DFT results

Boltzmann equation in r2SCAN+rVV10 run on Zn4TeS3 [R3m] finished: fractional contribution of intermode tunnelling to κph at T = 300 K from the phonon Boltzmann equation in r2SCAN = 2.00 %, max/min LTC anisotropy at 300 K (DFT-r2SCAN + BTE) = 1.43, lowest directional κL at 300 K (r2SCAN, phonon BTE) = 8.93 W/(m·K), average relative linewidth ⟨Γ/ω⟩ at 300 K from the r2SCAN phonon Boltzmann equation = 1.80 %, average lattice thermal conductivity at 300 K (r2SCAN+rVV10) = 11.5 W/(m·K)
HSE06 run on BaHCl [P4/nmm] finished: enthalpy of formation = -1.74 eV atom⁻¹